Calculated properties

r2SCAN gives elemental lithium (Li) (#139) an elastic constant C13 of 11.77 GPa, an elastic constant C33 of 15.58 GPa, an elastic constant C44 of 10.76 GPa, a Poisson's ratio (Hill average) of 0.319, a longitudinal speed of sound in a polycrystal of 6.067 km/s and a transverse speed of sound in a polycrystal of 3.131 km/s. When Li (Im-3m) is measured, the Poisson's ratio is 0.362 and the longitudinal speed of sound is 6030 m/s. When Li (phase not stated) is measured, the transverse speed of sound is 2820 m/s (83 K).
PBEsol gives Ta2MnPd9 (#123) an elastic constant C13 of 164.4 GPa, an elastic constant C33 of 294.1 GPa, an elastic constant C44 of 119.8 GPa, a largest spin moment on one atom of 4.198 μB, a Poisson's ratio (Hill average) of 0.303 and a longitudinal speed of sound in a polycrystal of 5.144 km/s.
PBEsol gives TaWCo9Cu (#160) an elastic constant C13 of 153.3 GPa, an elastic constant C33 of 457.2 GPa, an elastic constant C44 of 96.50 GPa, a largest spin moment on one atom of 1.292 μB, a Poisson's ratio (Hill average) of 0.311 and a longitudinal speed of sound in a polycrystal of 5.844 km/s.
r2SCAN gives BeCdSi2As4 (#82) an elastic constant C13 of 54.87 GPa, an elastic constant C33 of 118.5 GPa, an elastic constant C44 of 59.09 GPa, a Poisson's ratio (Hill average) of 0.246, a longitudinal speed of sound in a polycrystal of 5.442 km/s and a transverse speed of sound in a polycrystal of 3.159 km/s.
HSE06 predicts that EuPt (#194) has an elastic constant C13 of 44.59 GPa, an elastic constant C33 of 139.1 GPa, an elastic constant C44 of 26.38 GPa, a largest spin moment on one atom of 6.963 μB, a Poisson's ratio (Hill average) of 0.313 and a longitudinal speed of sound in a polycrystal of 3.009 km/s.
PBEsol predicts that Rh4CoAl5 (P4/mmm) has an elastic constant C13 of 139.4 GPa, an elastic constant C33 of 349.0 GPa, an elastic constant C44 of 124.4 GPa, a largest spin moment on one atom of 0.331 μB, a Poisson's ratio (Hill average) of 0.268 and a longitudinal speed of sound in a polycrystal of 6.769 km/s.
r2SCAN+D3(BJ) gives SrAt2 (P-3m1) an elastic constant C13 of 6.84 GPa, an elastic constant C33 of 15.63 GPa, an elastic constant C44 of 4.85 GPa and a Poisson's ratio (Hill average) of 0.279.
r2SCAN gives Zr2CdAl (P4/mmm) (on the lattice of Zr2ZnAl) an elastic constant C13 of 126.5 GPa, an elastic constant C33 of 188.9 GPa, an elastic constant C44 of 107.5 GPa and a Poisson's ratio (Hill average) of 0.338.
r2SCAN predicts that AlGeTaO6 (#102) has an elastic constant C13 of 159.4 GPa, an elastic constant C33 of 533.2 GPa, an elastic constant C44 of 144.3 GPa, a Poisson's ratio (Hill average) of 0.261, a longitudinal speed of sound in a polycrystal of 7.892 km/s and a transverse speed of sound in a polycrystal of 4.491 km/s.
GFN1-xTB (tight binding) predicts that TiSe (P-6m2) has an elastic constant C13 of 63.51 GPa, an elastic constant C33 of 166.7 GPa, an elastic constant C44 of 38.30 GPa, a Poisson's ratio (Hill average) of 0.295, a longitudinal speed of sound in a polycrystal of 4.301 km/s and a transverse speed of sound in a polycrystal of 2.318 km/s.
vdW-DF-C09 gives ordered Cs0.5Rb1.5S (#115) an elastic constant C13 of 14.39 GPa, an elastic constant C33 of 35.49 GPa, an elastic constant C44 of 4.64 GPa, a Poisson's ratio (Hill average) of 0.362, a longitudinal speed of sound in a polycrystal of 3.024 km/s and a transverse speed of sound in a polycrystal of 1.406 km/s.
r2SCAN gives Pd3FePt4 (P4/mmm) an elastic constant C13 of 180.3 GPa, an elastic constant C33 of 289.3 GPa, an elastic constant C44 of 81.28 GPa, a largest spin moment on one atom of 3.362 μB, a Poisson's ratio (Hill average) of 0.356 and a longitudinal speed of sound in a polycrystal of 4.416 km/s.
r2SCAN predicts that Nb2Mn4GeSi (P4/mmm) (remark: doubtful: it relaxed to a cell whose proportions differ from the given one's by over 8%) has an elastic constant C13 of 51.46 GPa, an elastic constant C33 of 237.8 GPa, an elastic constant C44 of 57.16 GPa, a largest spin moment on one atom of 3.376 μB, a Poisson's ratio (Hill average) of 0.283 and a longitudinal speed of sound in a polycrystal of 4.961 km/s.
PBEsol predicts that Mn2Cr3GaS8 (#166) (remark: not the ground state) has an elastic constant C13 of 66.55 GPa, an elastic constant C33 of 151.2 GPa, an elastic constant C44 of 29.67 GPa, a largest spin moment on one atom of 4.016 μB, a Poisson's ratio (Hill average) of 0.340 and a longitudinal speed of sound in a polycrystal of 5.875 km/s.
PBEsol predicts that CaMgC2N4 (#166) has an elastic constant C13 of 62.39 GPa, an elastic constant C33 of 292.4 GPa, an elastic constant C44 of 5.51 GPa and a Poisson's ratio (Hill average) of 0.388.
PBEsol gives HfSeBr2 (R3m) (remark: doubtful: it relaxed to a cell whose proportions differ from the given one's by over 8%) an elastic constant C13 of 8.05 GPa, an elastic constant C33 of 13.87 GPa, an elastic constant C44 of 8.78 GPa, a Poisson's ratio (Hill average) of 0.308, a longitudinal speed of sound in a polycrystal of 2.261 km/s and a transverse speed of sound in a polycrystal of 1.192 km/s.
PBEsol gives Cs2GeCl2At2 (#139) an elastic constant C13 of 4.84 GPa, an elastic constant C33 of 27.95 GPa, an elastic constant C44 of 1.91 GPa and a Poisson's ratio (Hill average) of 0.326.
PBEsol predicts that NbCu2 (I4/mmm) (on the lattice of MoCu2) has an elastic constant C13 of 186.0 GPa, an elastic constant C33 of 283.4 GPa, an elastic constant C44 of 130.3 GPa, a Poisson's ratio (Hill average) of 0.354, a longitudinal speed of sound in a polycrystal of 5.788 km/s and a transverse speed of sound in a polycrystal of 2.751 km/s.
r2SCAN predicts that SrLa2HfO6 (#148) has an elastic constant C13 of 42.32 GPa, an elastic constant C33 of 151.7 GPa, an elastic constant C44 of 45.03 GPa, a Poisson's ratio (Hill average) of 0.277, a longitudinal speed of sound in a polycrystal of 5.091 km/s and a transverse speed of sound in a polycrystal of 2.826 km/s.
r2SCAN+rVV10 gives 1T-TiSeS an elastic constant C13 of 11.12 GPa, an elastic constant C33 of 40.60 GPa, an elastic constant C44 of 12.81 GPa and a Poisson's ratio (Hill average) of 0.221.
HSE06 gives Ti2InN (#166) an elastic constant C13 of 90.59 GPa, an elastic constant C33 of 282.1 GPa, an elastic constant C44 of 82.20 GPa, a Poisson's ratio (Hill average) of 0.246, a longitudinal speed of sound in a polycrystal of 6.611 km/s and a transverse speed of sound in a polycrystal of 3.839 km/s.
rev-vdW-DF2 predicts that InGaS2 (P3m1) (on the lattice of InGaSe2) has an elastic constant C13 of 0.97 GPa, an elastic constant C33 of 6.51 GPa, an elastic constant C44 of 5.21 GPa and a Poisson's ratio (Hill average) of 0.136.
PBEsol predicts that Mg2LiAlSe4 (#121) has an elastic constant C13 of 38.34 GPa, an elastic constant C33 of 54.20 GPa, an elastic constant C44 of 24.05 GPa, a Poisson's ratio (Hill average) of 0.337, a longitudinal speed of sound in a polycrystal of 4.366 km/s and a transverse speed of sound in a polycrystal of 2.164 km/s.
HSE06+D3 gives ScAl3S4F4 (#156) (same cell size and shape as Al3GaS4F4) an elastic constant C13 of 23.27 GPa, an elastic constant C33 of 26.91 GPa, an elastic constant C44 of 6.83 GPa and a Poisson's ratio (Hill average) of 0.334.